HSE06 at r2SCAN's lattice gives a defect pair of the hydrogen interstitial and arsenic-site carbon in AlAs (-2 charge state, C_2v configuration) a ⟨d(H–Al)⟩ (defect H, 2 neighbors, 64-site cell, 1 k-point) of 1.802 Å and a ⟨d(C–Al)⟩ (defect C, 4 neighbors, 64-site cell, 1 k-point) of 2.002 Å.